CuGa₄Y₅ [P4/mmm, #123] was studied in HISS, where its density of states within about 0.2 eV of the Fermi level equals 0.471 states/eV per atom.
A (100) film of MoTa₇ (film thickness ~9 Å, {110}-oriented with respect to the parent cubic axes, Mn in place of the outermost Mo) was studied in r²SCAN, where its density of states within about 0.2 eV of the Fermi level equals 1.098 states/eV per atom.
A (100) slab of Au₄GaSb₂Sn [I4/mmm, #139] (14.0 Å thin film) was studied in PBEsol (remark: doubtful), where its density of states within about 0.2 eV of the Fermi level equals 0.470 states/eV per atom.
Within vdW-DF-cx, a (110) slab of CrW₃ [Fm3̄m, #225] (8.7 Å thin film) (remark: doubtful) is found to have a density of states within about 0.2 eV of the Fermi level of 0.950 states/eV per atom.
Within HSE06+D3(BJ), a sheet of Te₃Zr [P2₁/m, #11] (3L) is found to have a density of states within about 0.2 eV of the Fermi level of 0.218 states/eV per atom.
AgCu7 [I4/mmm] was studied in vdW-DF3-opt2, where its density of states within about 0.2 eV of the Fermi level equals 0.302 states/eV per atom.
The (101) surface of Mn5ZnGa4 [P4/mmm] (7.9 Å film) was studied in HSE06, where its density of states within about 0.2 eV of the Fermi level equals 0.339 states/eV per atom, its spin polarisation near the Fermi level equals -10.37 % and its largest spin moment on one atom equals 4.375 μB.
A (100) slab of Au₂SnY₂ [P4₂/mnm, #136] (11.7 Å thin film) was studied in r²SCAN (remark: doubtful), where its density of states within about 0.2 eV of the Fermi level equals 0.573 states/eV per atom.
A (110) slab of BaIn₂Ir [Cmcm, #63] (4.1 Å thin film) was studied in HSEsol+SOC, where its density of states within about 0.2 eV of the Fermi level equals 0.401 states/eV per atom.
Within BLYP, a (110) slab of AuGeLa₂ [P4/mmm, #123] (7.7 Å thin film) is found to have a density of states within about 0.2 eV of the Fermi level of 0.865 states/eV per atom.
Within r²SCAN, a (112̄0) slab of CNNb₂ [P6₃/mmc, #194] (6.2 Å thin film) is found to have a density of states within about 0.2 eV of the Fermi level of 0.375 states/eV per atom.
Within MS0, a (101̄1) slab of Ga₈Pt₆Si [R3̄, #148] (11.7 Å thin film) is found to have a density of states within about 0.2 eV of the Fermi level of 0.301 states/eV per atom.
Within rev-vdW-DF2, Nb₂PdS₃Se₃ [Cm, #8] is found to have a density of states within about 0.2 eV of the Fermi level of 0.189 states/eV per atom.
Within HSE06, a (101̄0) slab of hexagonal CoS (11.4 Å thin film) is found to have a density of states within about 0.2 eV of the Fermi level of 0.224 states/eV per atom.
Within r2SCAN+rVV10, a (112̄0) slab of MgNi₄P₂ [R3̄m, #166] (9.4 Å thin film) is found to have a density of states within about 0.2 eV of the Fermi level of 0.602 states/eV per atom.
Within PBEsol, the (100) surface of UGeTe [I4/mmm] (8.1 Å film) is found to have a density of states within about 0.2 eV of the Fermi level of 2.410 states/eV per atom, a spin polarisation near the Fermi level of 81.44 % and a largest spin moment on one atom of 2.095 μB.
Within optB88-vdW, a (110) film of Al₅Cu₂Ni₂Ru (roughly 8 angstroms thick, using the ordered phase's crystallographic axes, outermost aluminum atoms replaced by indium) is found to have a density of states within about 0.2 eV of the Fermi level of 0.478 states/eV per atom.
The (010) surface of MnFeS3 [P21/m] (6.5 Å film) was studied in LDA (remark: doubtful), where its density of states within about 0.2 eV of the Fermi level equals 0.754 states/eV per atom, its spin polarisation near the Fermi level equals -12.98 % and its largest spin moment on one atom equals 1.565 μB.
Within r²SCAN, a (010) film of Ga₃Mg₂Ni (roughly 8 angstroms thick, using the ordered phase's crystallographic axes, outermost magnesium atoms replaced by indium) is found to have a density of states within about 0.2 eV of the Fermi level of 0.340 states/eV per atom.
Within HISS, the (10-10) surface of Zr6PdTe2 [P-62m] (13.3 Å film) is found to have a density of states within about 0.2 eV of the Fermi level of 0.721 states/eV per atom.
Within HISS, a (110) slab of L21 AlCu₂Ti (8.4 Å thin film) is found to have a density of states within about 0.2 eV of the Fermi level of 0.435 states/eV per atom.
Within PBEsol+SOC, HfS₆VZr [R3, #146] is found to have a density of states within about 0.2 eV of the Fermi level of 0.530 states/eV per atom, a largest spin moment on one atom of 1.038 μB and a largest orbital moment on one atom, in size of 0.018 μB.
Within rVV10, a sheet of RuI3 [R-3] (2 layers) is found to have a density of states within about 0.2 eV of the Fermi level of 1.201 states/eV per atom.
Within PBEsol, a (100) film of HfRhSi (about 13 Å thick, with Zr for the outermost Hf) is found to have a density of states within about 0.2 eV of the Fermi level of 0.663 states/eV per atom.